- In (Cmcm): r2SCAN+rVV10 G 11 GPa; vs experiment: In (tetragonal, I4/mmm): shear modulus = 3.8 GPa